DFT results

MgGeO2 (Amm2, #38), at a pressure of 10 GPa by DFT-LDA -> theoretical VBM–CBM gap 0.82 eV